Simulation summary

Formula	Functional	Remark	Log10 of the compensating charge per cm³
WS2, doped with 10^20.3 cm⁻³ Nb, grown at 1100 °C with anion share 0.87	r2SCAN	an upper limit	12